When IrLi₂As(331) [No. 216] is calculated with r²SCAN, the γ_surf is 0.53 J m⁻².
When Al₇Fe₃N₁₀(0001) [No. 160] is calculated with r²SCAN (remark: may be polar), the γ_surf is 1.59 J m⁻².
When Nb₂Ti₃AlN₃(001) [No. 123] is calculated with r²SCAN, the γ_surf is 1.55 J m⁻².
We ran r2SCAN+U on the (110) surface of inverse trirutile Cr2WO6 [P42/mnm] (another cut) and found that its γ_surf is 1.34 J m⁻².
We ran r2SCAN+rVV10 on MgGe₄Te₅(0001) [No. 166] and found that its γ_surf is 0.41 J m⁻².
When AlAg₂BSe₄(110) [No. 82] is calculated with r²SCAN, the γ_surf is 0.52 J m⁻².
We ran PBEsol on Ta₄O(103) [No. 139] and found that its γ_surf is 2.37 J m⁻².
When the (12-32) surface of Nb12SnGe3 [R-3c] is calculated with r²SCAN, the γ_surf is 2.10 J m⁻².
When In₃Li₂Ge₃(112̄3) [No. 185] is calculated with PBEsol, the γ_surf is 0.66 J m⁻².
We ran r²SCAN on MnCrV₂Si(112̄0) [No. 160] and found that its γ_surf is 2.53 J m⁻².
When NbTaGdNaO₇(010) [No. 74] is calculated with r²SCAN, the γ_surf is 1.29 J m⁻².
We ran r2SCAN+rVV10 on the (110) surface of MgAgSb [I-4c2] (remark: perhaps lowered by a distortion) and found that its γ_surf is 0.67 J m⁻².
When Sn₂SeS(012) [No. 26] is calculated with r²SCAN, the γ_surf is 0.23 J m⁻².
We ran r²SCAN on AlNi₄Si₃(011̄2) [No. 146] (spin-paired calculation) and found that its γ_surf is 1.47 J m⁻².
We ran PBEsol on fluorite-type copper dialuminide(210) and found that its γ_surf is 1.59 J m⁻².
When the (112) surface of ScCu2Si2 [I4/mmm] is calculated with r²SCAN, the γ_surf is 1.50 J m⁻².
We ran r²SCAN on the (110) surface of CuGaS2 [Pna21] and found that its γ_surf is 0.54 J m⁻².
We ran r2SCAN+rVV10 on In₁₁YN₁₂(100) [No. 26] and found that its γ_surf is 1.66 J m⁻².
We ran r²SCAN on Si₃C₂N₆(112̄3) [No. 167] and found that its γ_surf is 0.19 J m⁻².
We ran r²SCAN on the (001) facet of hafnium monoboride (HfB) [No. 141] and found that its γ_surf is 1.87 J m⁻².
We ran r²SCAN on IrAlMgS₄(110) [No. 74] (remark: may be polar) and found that its γ_surf is 1.01 J m⁻².
We ran r²SCAN on Nb₄Al₂MgO₁₀(010) [No. 58] and found that its γ_surf is 1.44 J m⁻².
When MoTaCN(001) [No. 25] is calculated with r²SCAN, the γ_surf is 2.50 J m⁻².
We ran r²SCAN on Ti₄Hg₃SrO₁₂(100) [No. 204] and found that its γ_surf is 1.55 J m⁻².